Simulation summary

the reaction cyclo[CH2CH2CH2CH2CH2]* → cyclo[CH2CH2CH2CH2CH]* + H* on Ni(111) by RPBE//rev-vdW-DF2 (remark: the reactant is unbound in this method, so this means little) => activation barrier from the adsorbed reactant 1.03 eV
4-atom In cluster on α-SiO2(101) (cristobalite) with a surface F density of 4.9 nm⁻², most stable structure that is 3D or stands on the surface by r2SCAN+rVV10 => shortest In-In distance within the cluster 2.90 Å, shortest distance to a surface F atom 3.14 Å, net Bader charge on the cluster 0.12 e, net Hirshfeld spin moment on the cluster 1.9 μB, adhesion energy against the free cluster frozen in this shape (positive if bound) 0.36 eV
silicon nitride wet-etch step in which water, aided by H3PO4, cleaves the Si-N bond of the model cluster Si(NH2)F2-N(SiH3)2 in aqueous solution, associative pathway, 3 additional explicit waters, etchant concentration 1 mol/L by LC-ωPBE-D3(BJ)/SMD//B3LYP-D4 (remark: this method missed its lab check; the change with temperature is unreliable; probably overstates the barrier, as another protonated group would leave first; ωB97M-V's Si-N barriers are far below those from measured etch rates) => log10 of the Eyring rate per bond in s⁻¹ (80 °C, 1 mol/L of etchant) 2.5, log10 of the Eyring rate per bond in s⁻¹ (160 °C, 1 mol/L of etchant) 4.7
two H at a single O vacancy site in amorphous In Ga Zn oxide with In, Ga and Zn in the atomic ratio 2:1:1 by DD-PBE0 (remark: a learned potential made the glass; not checked against measurements) => standard deviation over sites of the lowest single-hop barrier (charge 0, H moves among the metals) 0.23 eV, standard deviation over sites of the lowest single-hop barrier (charge 0, from two H on metals to one H on metal and a hydroxyl) 0.48 eV
amorphous InGaO_x (In/Ga = 3/1), In atom (bonded to 6 O; 3.60 Å from the defect) at an O vacancy holding two H (charge 0; as two H on metals; the missing O was bonded to 3 In; nearest metals In at 1.9 Å, In at 2.1 Å, In at 2.1 Å, In at 3.7 Å and In at 3.7 Å) by LAK on r2SCAN geometries (remark: such values missed their lab check, which had only other elements; a learned potential made the glass) => quadrupole coupling C_Q of ¹¹⁵In 156 MHz
diamond cubic Si, complex of Fe at an interstitial site and a substitutional B impurity, lowest-energy configuration for each charge state by DD-r2SCAN => relaxation volume (charge 0) -12.7 Å³, slope of the formation energy with tensile biaxial strain in the (001) plane (charge 0) 100 meV/%, slope of the formation energy with tensile strain under uniaxial stress along [110] (charge 0, minimum over orientations) 40 meV/%, slope of the formation energy with tensile strain under uniaxial stress along [110] (charge 0, maximum over orientations) 53 meV/%
Rh(111) surface with an adatom, reaction Rh* + 2 HCl(g) + 3 CO(g) → RhCl2(CO)3(g) + H2(g) at the added Rh atom (originally bonded to 3 Rh), 1.55 nm² supercell by RPBE//r2SCAN+rVV10 (remark: not checked against measurements; its electronic state is in doubt; r2SCAN+rVV10's magnetism here may be an artefact) => overall reaction energy per atom removed -2.17 eV
an isolated pair of neutral Mn and Sb atoms, lowest electronic state found, relative to the separate atoms by scalar-relativistic PBE0 (remark: not checked against measurements) => interaction energy (2.2 Å apart) -0.476 eV, interaction energy (2.4 Å apart) -0.983 eV
periclase (MgO), Al at an interstitial site by r2SCAN with HSE06 band edges (remark: a lower state may be missing; an unsure finite-size correction; the host's gap may be too narrow) => transition level above valence band (+3/+2) 4.45 eV, transition level below conduction band (+3/+2) 2.09 eV
polar orthorhombic (Pca21) HfO2 with Sn on 3.12% of the cation sites, stress-free, one quasi-random Hf31SnO64 cell, single domain, axis 1 the long one and 3 along the polarization as counted from fluorite by r2SCAN+rVV10 => clamped-ion piezoelectric constant e33 0.61 C/m², internal-strain part of the piezoelectric constant e33 -2.11 C/m², clamped-ion elastic constant C33 454 GPa
gas-phase negative ion formation via e⁻ + Sn(O)H → SnH + O⁻ by CCSD(T)//ωB97X-D3(BJ) (remark: not checked against measurements) => thermochemical threshold energy at 0 K 2.16 eV
AlN(10-10), with one OH on each top Al and one H on each top N, reaction O-H* + SiMe3(NMe2) → O-SiMe3* + HNMe2 (first ligand exchange), 0.93 nm² cell by RPBE//r2SCAN+rVV10 (remark: not checked against measurements) => adsorption energy before reaction (negative if bound) 0.30 eV, reaction energy (from the separated reactants to the separated products) -0.41 eV, reaction energy (from the separated reactants to the adsorbed products, before desorption) 0.10 eV, desorption energy of the gaseous product -0.51 eV
In2O3 (amorphous), mean spectrum of 8 random O atoms, defect-free, melt-quenched sample 3, broadened by 1 eV, energy scale aligned to the experimental peak of ZnO by r2SCAN with a full core hole (remark: such values missed their lab check; a learned potential made the glass) => onset of the O K-edge absorption (where the cross-section reaches 0.25 Mb) 531.40 eV, centroid of the O K-edge absorption (over 528 to 548 eV) 538.30 eV, peak energy of the O K-edge absorption (1st of 2 peaks) 533.3 eV, peak energy of the O K-edge absorption (2nd of 2 peaks) 537.9 eV
the gas-phase reaction [GaH3]2 → 2 GaH3 by CCSD(T)//PBE0-D3(BJ) (remark: not checked against measurements) => dissociation enthalpy at 298 K 107.3 kJ/mol
nucleophilic cleavage by F⁻ of the Si–N bond in the Si(OH)3-NH2 cluster model of Si3N4 in aqueous media, associative pathway, 3 additional explicit waters, etchant concentration 1 mol/L by DLPNO-CCSD(T)/CBS//B3LYP-D4 plus ωB97M-V/SMD solvation (remark: this method missed its lab check; ωB97M-V's Si-N barriers are far below those from measured etch rates) => Gibbs energy barrier at 25 °C (largest rise from the reactants or any minimum reached first) 46.9 kJ/mol, log10 of the Eyring rate per bond in s⁻¹ (25 °C, 1 mol/L of etchant) 4.6
P at the Σ3 [1-10] symmetric tilt grain boundary with (111) boundary plane in bcc Mo, 1.45 at/nm² of solute by GGA-PBEsol (remark: the same calculation in r2SCAN missed its lab check) => segregation energy from its most stable site in bulk Mo (negative if bound) (most stable site) -1.58 eV